AgCuAu2 in P4/mmm by PBE -> E_form -0.06 eV per atom